Computed values

crystal	symmetry	case	theory	remark	substitution energy E_sub [eV]
InGa3TeSe3	P3m1	I substituting for Se (site 2 of 3), 1 in 12	HSE06+D3(BJ)	doubtful: it includes the strain energy of another functional's geometry	1.36
Ti4PdS8	C2/m	Br substituting for S (site 1 of 3), 1 in 16	r2SCAN+SOC	doubtful: it includes the strain energy of another functional's geometry	0.12
tetragonal SrCuSi3	No. 107	point defect Ge_Si (5-fold site), 1 in 27	DFT-HSE06	-	0.02
tetragonal Hf2Zn	No. 139	point defect Ta_Hf, 1 in 18	DFT-r2SCAN	-	0.66
A15 Ti3Ir	-	point defect Re_Ir, 1 in 8	optB88-vdW	doubtful: it includes the strain energy of another functional's geometry	1.73
rhombohedral Mg4Au2Zn	No. 166	point defect Sn_Zn, 1 in 7	mBEEF	doubtful: it includes the strain energy of another functional's geometry	0.55
orthorhombic CaCu2O3	No. 59	point defect Ag_Cu, 1 in 16	PET-OMAD-S (machine-learned potential)	-	1.06
tetragonal Ti2NbAl9	No. 139	point defect Sc_Ti, 1 in 8	DFT-HSE06	doubtful: it includes the strain energy of another functional's geometry	0.38
Ti3AlC2 MAX phase	-	point defect Pt_Al, 1 in 8	optB88-vdW	doubtful: it includes the strain energy of another functional's geometry	-0.38
rhombohedral Sc8Bi3AsTe4	No. 166	point defect Cl_Te (site 1 of 2), 1 in 8	BEEF-vdW	doubtful: it includes the strain energy of another functional's geometry	-0.34
PtIn5	Fmmm	Sn substituting for In (site 2 of 3), 1 in 20	AM05	doubtful: it includes the strain energy of another functional's geometry	0.17
Sn3O4	P21/c	Si substituting for Sn (3-fold site), 1 in 12	DFT-HSE06	doubtful: it includes the strain energy of another functional's geometry	-0.70
monoclinic ordered Hg0.6Zn0.4Se	No. 8	point defect Li_Hg (site 2 of 3), 1 in 9	revTPSS	doubtful: it includes the strain energy of another functional's geometry	-1.39
CaRh3Ga2	P6/mmm	Zn substituting for Ga, 1 in 12	DFT-PBEsol	-	0.95
Hf2Ti3Rh	R-3m	Ru substituting for Rh, 1 in 4	DFT-PBEsol	-	0.47
tetragonal TiRh3In2	No. 123	point defect Nb_Ti, 1 in 4	DFT-r2SCAN	-	1.23
monoclinic Pd2Ag5	No. 12	point defect Cu_Ag (site 1 of 3), 1 in 20	r2SCAN+rVV10+SOC	doubtful: it includes the strain energy of another functional's geometry	0.29
monoclinic Hf3SnO8	No. 3	point defect Ta_Hf (site 1 of 3), 1 in 6	DFT-PBEsol	-	2.69
Mo4SSeTe6	P1	Nb substituting for Mo (site 2 of 4), 1 in 16	rVV10	doubtful: it relaxed to a cell whose proportions differ from the given one's by over 8%	-1.11
tetragonal Na3AuO2	No. 136	point defect Mg_Au, 1 in 8	DFT-PBEsol	-	-0.85
β-CaB2H8	No. 84	point defect Sr_Ca, 1 in 4	AM05	-	-0.25
trigonal Ga5AlN3As3	No. 156	point defect Sn_Ga (site 5 of 5), 1 in 15	MACE-MPA-0 (machine-learned potential)	-	1.13
hexagonal KS	No. 189	point defect P_S (site 1 of 2), 1 in 18	SevenNet-0 (machine-learned potential)	-	1.17
monoclinic In2Al3P2As3	No. 8	point defect Hg_Al (next to 1 As and 3 P), 1 in 15	PET-OMat-S (machine-learned potential)	-	1.65